Computed values

DFT-r2SCAN gives the (100) MgZr<sub>3</sub>C<sub>2</sub>N<sub>2</sub> surface (No. 139) a surface energy σ of 1.49 J m⁻².

DFT-r2SCAN gives the (111) Pt<sub>3</sub>B surface (No. 17) a surface energy σ of 1.65 J m⁻².

r²SCAN+rVV10 gives the (10-10) Li<sub>12</sub>Pt<sub>9</sub>Al<sub>26</sub>Si surface (No. 164) a surface energy σ of 1.21 J m⁻².

DFT-r2SCAN gives the (110) wurtz-stannite copper zinc silicon sulfide surface a surface energy σ of 0.34 J m⁻².

DFT-r2SCAN predicts that the (120) beta′-YMg<sub>7</sub> surface has a surface energy σ of 0.75 J m⁻².

DFT-r2SCAN predicts that the (010) Zr<sub>3</sub>WRe<sub>5</sub> surface (No. 63) has a surface energy σ of 2.84 J m⁻².

r²SCAN+rVV10 gives the (11-1) GdAg<sub>12</sub>Cd<sub>11</sub>ZnGa<sub>11</sub>Te<sub>36</sub> surface (No. 8) a surface energy σ of 0.46 J m⁻².

r²SCAN+rVV10 gives the (001) Pa<sub>2</sub>GeO<sub>6</sub> surface (No. 2) a surface energy σ of 0.26 J m⁻².

DFT-r2SCAN predicts that the (001) Mn<sub>2</sub>FeCo<sub>5</sub>Sn<sub>2</sub> surface (No. 139) has a surface energy σ of 0.61 J m⁻².

DFT-r2SCAN gives the (310) xenotime-type scandium phosphate surface a surface energy σ of 0.92 J m⁻².

DFT-r2SCAN predicts that a FeCoGe2(021) slab (No. 4) has a surface energy σ of 1.26 J m⁻².

r²SCAN+rVV10 gives the (213) surface of Sr5Bi3O (I4/mcm) (remark: perhaps lowered by a distortion) a surface energy σ of 0.69 J m⁻².